Simulation summary

DFT-r2SCAN gives a neutral Pd vacancy defect (site 4 of 4) in Mg$_{2}$TaPd$_{9}$ in P4/mmm (24 atoms per supercell, pure elements as reference) a formation energy of 1.83 eV.

MACE-MPA-0 (machine-learned potential) gives Ti$_{4}$AlN$_{2}$O in Amm2 a volume per atom of 11.3 Å3/atom.

SCAN+rVV10 predicts that Sn on the Al site in ZrCu$_{4}$Al in F$\bar{4}$3m (on 1 of 4 sublattice sites) has a density of states N(E) averaged over approximately E$_{F}$ ± 0.4 eV of 0.566 states/eV per atom.

DFT-PBEsol gives chalcopyrite AgGaS2 in I-42d a unit cell dimension a of 5.652 Å and a length of lattice vector c of 10.48 Å. Experiment gives it a = 5.755, c = 10.28 Å (chalcopyrite, 298 K).

DFT-r2SCAN predicts that InNiF6 in R-3 has a ΔE$_{f}$ of -2.33 eV atom⁻¹.

v2-sregTM gives CaAuIn in Pnma a density of states N(E) averaged over approximately E$_{F}$ ± 0.4 eV of 0.452 states/eV per atom.

DFT-PBEsol gives a film with its surfaces parallel to the (001) planes of manganese disilicide (about 15 Å thick, with tin in place of the outermost silicon) a work function φ of 4.81 eV.

DD-PBE0 gives Li$_{2}$SrO$_{2}$ in P$\bar{3}$m1 a theoretical band gap of 6.87 eV.

r²SCAN+SOC predicts that P on the As site in Rb$_{4}$PtAs$_{2}$ in R$\bar{3}$m (on 1 of 8 sublattice sites) (remark: doubtful: it includes the strain energy of another functional's geometry) has a substitution energy E$_{sub}$ of 0.14 eV.

DFT-r2SCAN predicts that In substituting for Te in TeO3 in R-3c (1 in 8) has a unit cell dimension a of 4.962 Å, a length of lattice vector c of 13.29 Å, a ⟨d⟩ from the doped site to its 6 NNs of 2.116 Å and a relative variation of the volume per atom of 2.351 %.

DFT-r2SCAN predicts that Zn on the Mg site (site 5 of 5) in Mg$_{5}$In in C2 (on 1 of 50 sublattice sites) has a substitution energy E$_{sub}$ of 0.16 eV.

rev-vdW-DF2 gives a neutral W vacancy defect (next to 3 Se and 3 Te) in Ta$_{2}$W$_{2}$Se$_{5}$Te$_{3}$ in P1 (calculated in a cell of 24 atoms) a density of states N(E) averaged over approximately E$_{F}$ ± 0.4 eV of 0.444 states/eV per atom.

rVV10 gives Br on the S site (site 1 of 7) in Hf$_{2}$Zr$_{2}$S$_{7}$Se in P3m1 (on 1 of 28 sublattice sites) (remark: doubtful) a total spin moment per cell of 0.326 μB and a maximum local spin moment of 0.054 μB.

rev-vdW-DF2 gives Sb on the Ta site (next to 3 Se and 3 Te) in TaWSe$_{3}$Te in P3m1 (on 1 of 8 sublattice sites) (remark: doubtful: the cells may differ in a second way, such as a distortion that only some of them made, so their differences needn't come from the stated change) a density of states N(E) averaged over approximately E$_{F}$ ± 0.4 eV of 0.351 states/eV per atom.

DFT-HSE06 predicts that Y$_{5}$CS$_{5}$(100) in C2/m (5.7 Å thick film) has a work function φ of 3.19 eV.

WC predicts that Nb$_{2}$Ru(11$\bar{2}$0) in P$\bar{3}$m1 (9.0 Å thick film) has a theoretical band gap of 0.00 eV.

PET-MAD-S 1.6 (machine-learned potential) gives a neutral Ag-on-Bi antisite in La2AgBi in P4/mmm (32-atom cell, from the pure elements) a formation energy of 1.79 eV.

MS2 predicts that CaSnF$_{6}$(001) in Fm$\bar{3}$m (12.7 Å thick film) has an electron affinity χ of 3.94 eV.

HSE03 gives InSn$_{3}$Se$_{4}$(110) in P4/mmm (5.9 Å thick film) a density of states N(E) averaged over approximately E$_{F}$ ± 0.2 eV of 0.146 states/eV per atom.

PET-OMAD-S (machine-learned potential) predicts that the (110) surface of Sc5Ag4Zn in P4/mmm (7.2 Å film) has a surface energy of 1.22 J/m².

HISS predicts that CsClF(110) in I4/mmm (6.0 Å thick film) (remark: doubtful: it includes the strain energy of another functional's geometry) has a surface energy of 0.09 J/m².

DFT-PBEsol gives Ag on the In site in Ca$_{8}$PtIn$_{2}$ in P$\bar{1}$ (on 1 of 6 sublattice sites) a substitution energy E$_{sub}$ of 0.78 eV.

DFT (LDA) gives A15 Nb3Sn in Pm-3n a density of states N(E) averaged over approximately E$_{F}$ ± 0.4 eV of 1.195 states/eV per atom.

DFT-PBEsol predicts that CsAc$_{2}$F$_{7}$(100) in Cmmm (11.6 Å thick film) has a surface energy of 0.34 J/m².